Simulation summary

Cu3Ge (I4/mmm), (100) surface, 7.3 Å film
functional: HSE
remark: doubtful: it includes the strain energy of another functional's geometry
surface energy: 1.17 J/m²

wolframite-type ScTaO4 (P2/c), Ag substituting for Sc, 1 in 4
functional: r²SCAN+D3(BJ)
substitutional energy: 10.94 eV

SnSi4CGe4 (I-4m2), neutral Si-on-C antisite, 50-atom cell, from the pure elements
functional: r²SCAN
ΔE$_{f}$: -2.74 eV

Ca$_{2}$FeN$_{2}$ (C2/m), (001) slab, slab thickness = 5.6 Å
functional: r²SCAN
remark: not the ground state; doubtful
electron affinity (EA): 1.71 eV

Ti$_{2}$MoPd (Fm-3m)
functional: HSE
density of states N(E) averaged over approximately E$_{F}$ ± 0.2 eV: 0.318 states/eV per atom
⟨v$_{F}$⟩: 4.379 10⁵ m/s

GaS (R-3m), Ir substituting for Ga, 1 in 14
functional: r²SCAN+D3(BJ)
total magnetic moment per cell: 2 μ_B
largest atomic spin magnetic moment: 0.898 μ_B

NaPbIrH$_{6}$ (F-43m), (110) slab, slab thickness = 10.4 Å
functional: HSE
surface energy: 0.21 J/m²

Ti3PtSe6 (R-3), neutral Pt-on-Se antisite, 30-atom cell, from the pure elements
functional: GGA-PBEsol
ΔE$_{f}$: 1.76 eV

ordered Ba$_{0.5}$Ca$_{0.5}$P (P-6m2)
functional: GW (G₀W₀@HSE06)
calculated E$_{g}$: 1.27 eV

Ti$_{2}$TaNbC$_{4}$ (Pmmm), $\mathrm{Nb_{Ta}}^{×}$, 32-atom supercell, referenced to the pure elements
functional: r²SCAN
ΔE$_{f}$: 0.25 eV

Cs2AgNbS4 (P-1), Au substituting for Ag, 1 in 4
functional: r²SCAN
substitutional energy: 0.39 eV

ordered Ba$_{0.5}$Ca$_{1.5}$Ge (Pmc2$_{1}$)
functional: GGA-PBEsol
softest optical mode frequency at q = 0 (negative if unstable): 57.27 cm^-1

Ca$_{2}$IrInN (P4/mmm), $\mathrm{Mn_{Ir}}$, 1 in every 6 substituted
functional: GGA-PBEsol
density of states N(E) averaged over approximately E$_{F}$ ± 0.4 eV: 0.455 states/eV per atom
spin polarisation near the Fermi level: -3.50 %
largest atomic spin magnetic moment: 1.353 μ_B

Ba2H3I (P-3m1), (11-20) surface, 6.7 Å film
functional: PET-OMAD-S (machine-learned potential)
surface energy: 0.38 J/m²

PbS2, (010) film, about 10 Å thick
functional: N12-SX
calculated smallest direct gap: 1.480 eV

Cs$_{3}$RbAg$_{2}$Bi$_{2}$ (Pm), $\mathrm{Ar_{i}}^{×}$, 32-atom supercell, referenced to the pure elements
functional: GGA-PBEsol
ΔE$_{f}$: 0.81 eV